First-principles data

| Compound | Space group | Case | Functional | Remark | Result |
|---|---|---|---|---|---|
| spinel CdIn$_{2}$O$_{4}$ | - | Co$_{In}$ defect, site fraction 1/8 | PBEsol+U | - | calculated widest gap near the Fermi level 0.757 eV; calculated gap between filled and empty levels 0.757 eV |
| Hf$_{3}$Ge$_{2}$ | P4/mbm | Au$_{Ge}$ defect, site fraction 1/12 | DFT (r2SCAN) | - | substitution energy 1.14 eV |
| Nb$_{6}$Mo$_{5}$Ru | Immm | (001) slab, 20.3 Å thin film | DFT (PBEsol) | - | work function 4.57 eV |
| Pd$_{5}$Au$_{2}$Ag | Pbam | neutral V$_{Pd}$ defect (site 3 of 3), cell size N$_{atoms}$ = 32 | r²SCAN+SOC | - | density of states within about 0.4 eV of the Fermi level 1.039 states/eV per atom |
| Pb$_{2}$SnSSe$_{2}$ | P$\bar{3}$m1 | Sb$_{Sn}$ defect, site fraction 1/4 | hybrid DFT (HSE06) | - | calculated gap between filled and empty levels 0.000 eV |
| Ca$_{2}$H$_{3}$Cl | P$\bar{3}$m1 | - | DFT (PBEsol) | - | elastic constant C44 32.81 GPa; Poisson's ratio (Hill average) 0.230; longitudinal speed of sound in a polycrystal 6.125 km/s; transverse speed of sound in a polycrystal 3.627 km/s; elastic Debye temperature 502.3 K |
| Mg2Cd2HgTe5 | Cm | I substituting for Te (next to 2 Hg and 2 Mg), 1 in 15 | DFT (r2SCAN) | - | calculated widest gap near the Fermi level 1.429 eV; calculated gap between filled and empty levels 0.000 eV |
| NbSn2 | I4/mmm | (100) surface, 9.1 Å film | hybrid DFT (HSE06) | doubtful: it includes the strain energy of another functional's geometry | surface energy 1.68 J/m2 |
| Zr3Ti3Ta2N2 | Fmmm | - | DFT (PBEsol) | - | energy of formation -0.74 eV/atom |
| Pd5Se4 | P21/c | S substituting for Se (site 1 of 2), 1 in 16 | hybrid DFT (HSE06) | - | density of states within about 0.4 eV of the Fermi level 0.344 states/eV per atom |
| SrPdZnGa$_{2}$ | I$\bar{4}$m2 | (100) slab, 8.7 Å thin film | DFT (r2SCAN) | - | mean distance to the nearest neighbour 2.632 Å; distance between the film's outermost nuclei 7.115 Å; shortest distance between two atoms 2.502 Å |
| RhCoP | P4/nmm | (100) slab, 14.0 Å thin film | hybrid DFT (HSE06) | - | density of states within about 0.2 eV of the Fermi level 0.485 states/eV per atom |